First-principles data

Calculations on Al3 As2 Ga3 P4 in P3m1, no. 156 with PBEsol+SOC yield a polycrystalline shear wave velocity of 3.538 km s⁻¹ and a Debye temperature derived from elastic moduli of 423.8 K.

With r2SCAN meta-GGA, we obtain for ordered InSe$_{0.5}$S$_{0.5}$ in P2/m, no. 10 (remark: doubtful: it relaxed to a cell whose proportions differ from the given one's by over 8%) a polycrystalline shear wave velocity of 1.858 km s⁻¹ and a Debye temperature derived from elastic moduli of 205.7 K.

With HSE06 hybrid DFT, we obtain for Au1 In1 Sr2 in Amm2, no. 38 a polycrystalline shear wave velocity of 1.446 km s⁻¹ and a Debye temperature derived from elastic moduli of 149.7 K.

With SOGGA, we obtain for Sr2AgO2I in R-3m a polycrystalline shear wave velocity of 1.895 km s⁻¹ and a Debye temperature derived from elastic moduli of 219.6 K.

With PET-OMAD-S (machine-learned potential), we obtain for CuAgGa2Se4 in P1 a polycrystalline shear wave velocity of 1.833 km s⁻¹ and a Debye temperature derived from elastic moduli of 215.5 K.

Calculations on Hf3RhMn2Al3 in P-62m with GGA-PBEsol yield a polycrystalline shear wave velocity of 2.210 km s⁻¹ and a Debye temperature derived from elastic moduli of 293.5 K.

Calculations on TaCo in Cmcm with HSE06 hybrid DFT yield a polycrystalline shear wave velocity of 2.900 km s⁻¹ and a Debye temperature derived from elastic moduli of 400.3 K.

With GGA-PBEsol, we obtain for Cd3BeS2Te2 in Pmm2 a polycrystalline shear wave velocity of 1.872 km s⁻¹ and a Debye temperature derived from elastic moduli of 211.2 K.

Calculations on ordered Hf$_{1.5}$Zr$_{0.5}$InC in P$\bar{3}$m1, no. 164 (P$\bar{3}$m1 site ordering, fraction of unlike pairs = 17%) with PET-OMat-S (machine-learned potential) yield a polycrystalline shear wave velocity of 2.813 km s⁻¹ and a Debye temperature derived from elastic moduli of 354.2 K.

Calculations on Cu2 Hg1 S2 Se2 Sn1 in Ama2, no. 40 with PET-OMat-S (machine-learned potential) yield a polycrystalline shear wave velocity of 1.874 km s⁻¹ and a Debye temperature derived from elastic moduli of 218.2 K.

With GGA-PBEsol, we obtain for Fe1 Ni3 in I4/mmm, no. 139 a polycrystalline shear wave velocity of 3.434 km s⁻¹ and a Debye temperature derived from elastic moduli of 519.6 K. Experimentally, Fe1 Ni3 (phase not stated) has a Debye temperature of 400 K (calorimetric, approximate value, specific heat).

Calculations on RbV2S2O in P4/mmm (on the lattice of CsV2S2O) with GGA-PBEsol yield a polycrystalline shear wave velocity of 2.959 km s⁻¹ and a Debye temperature derived from elastic moduli of 368.2 K.

Calculations on Co3 Pu4 Y1 in I4/mcm, no. 140 with r2SCAN meta-GGA (remark: doubtful) yield a polycrystalline shear wave velocity of 1.142 km s⁻¹ and a Debye temperature derived from elastic moduli of 138.6 K.

Calculations on pyrite-type palladium diselenide with optPBE-vdW yield a polycrystalline shear wave velocity of 1.571 km s⁻¹ and a Debye temperature derived from elastic moduli of 192.0 K.

Calculations on FeCo2Ir2ZnGa2 in Fmm2 with MACE-MPA-0 (machine-learned potential) yield a polycrystalline shear wave velocity of 2.521 km s⁻¹ and a Debye temperature derived from elastic moduli of 357.0 K.

With SevenNet-0+D3(BJ) (machine-learned potential), we obtain for ordered Cs$_{1.5}$Rb$_{0.5}$Se in Ibam, no. 72 a polycrystalline shear wave velocity of 1.143 km s⁻¹ and a Debye temperature derived from elastic moduli of 105.4 K.